Calculated properties

r2SCAN meta-GGA run on monoclinic SrSe2 (C2/c) finished: unit-cell parameter a = 9.611 Å, b = 4.756 Å, unit cell dimension c = 8.849 Å